Simulation summary

Q: What does a mean-field microkinetic model on optB88-vdW//rev-vdW-DF2 (worse than guessing on published processes) give for thermal ALD of Ru on Ru(0001) from Ru(CH2CHCH2)2(cod), then HI, then H2 (doses: 10 Pa for 2 s then 100 Pa for 10 s then 100 Pa for 10 s, with 5 s purges, cod: 1,5-cyclooctadiene) (remark: this model missed its lab check; the model has no sink for the precursor's carbon, so any that stays limits growth; self-limited growth, with solid C favoured)?
A: The net Ru growth per cycle (400 °C) is 0.18 atoms/nm².